DFT results

BaIr2GaSn (P4/nmm, tetragonal), neutral tin on the iridium site (Sn_Ir) (4-fold site), 30-atom host supercell, chemical potentials taken from the elemental phases by DFT (PBEsol) => formation energy E_f 0.8 eV
CdHg2Te3 (P3m1), neutral Li interstitial, 36-atom cell, from the pure elements by r2SCAN meta-GGA (remark: doubtful) => formation energy E_f -0.7 eV
BeHg3S4 (Cm, monoclinic), neutral interstitial hydrogen (H_i), 32-atom host supercell, chemical potentials taken from the elemental phases by r²SCAN+D3(BJ)-ATM => formation energy E_f 1.0 eV
VMo2TaS8 (P3m1, trigonal), neutral tantalum on the molybdenum site (Ta_Mo) (site 2 of 2), 36-atom host supercell, chemical potentials taken from the elemental phases by r²SCAN+D3(BJ) => formation energy E_f -0.6 eV
As2SSe2 (P-1), neutral Li interstitial, 50-atom cell, from the pure elements by HSE06+D3(BJ) (remark: doubtful: it includes the strain energy of another functional's geometry) => formation energy E_f -1.3 eV
CaTaNO2 (I4/mcm, tetragonal), neutral nitrogen-site vacancy (V_N), 40-atom host supercell, chemical potentials taken from the elemental phases by PET-OMAD-S (machine-learned potential) => formation energy E_f 2.7 eV
Sc5Si2As (Fmmm, orthorhombic), neutral scandium-site vacancy (V_Sc) (14-fold site), 32-atom host supercell, chemical potentials taken from the elemental phases by PET-OMAD-S (machine-learned potential) => formation energy E_f 1.6 eV
CrRuFeGe (R3m, rhombohedral), neutral germanium-site vacancy (V_Ge), 32-atom host supercell, chemical potentials taken from the elemental phases by BEEF-vdW (remark: doubtful: it includes the strain energy of another functional's geometry) => formation energy E_f 0.1 eV
MnBi2GeS6 (R3, rhombohedral), neutral sulfur-site vacancy (V_S) (2-fold site), 30-atom host supercell, chemical potentials taken from the elemental phases by r2SCAN meta-GGA (remark: not the ground state; doubtful: the cells may differ in a second way, such as a distortion that only some of them made, so their differences needn't come from the stated change) => formation energy E_f 0.1 eV
Rb2AgCrCl6 (Fm-3m, cubic), neutral silver on the chromium site (Ag_Cr), 40-atom host supercell, chemical potentials taken from the elemental phases by DFT (PBEsol) (remark: doubtful) => formation energy E_f 2.7 eV
Mg3La4Ag (P4/mmm, tetragonal), neutral silver-site vacancy (V_Ag), 32-atom host supercell, chemical potentials taken from the elemental phases by MACE-MPA-0 (machine-learned potential) => formation energy E_f 1.3 eV
ScPd5In2 (I4/mmm, tetragonal), neutral scandium-site vacancy (V_Sc), 32-atom host supercell, chemical potentials taken from the elemental phases by HSE06 hybrid DFT (remark: doubtful: it includes the strain energy of another functional's geometry) => formation energy E_f 5.0 eV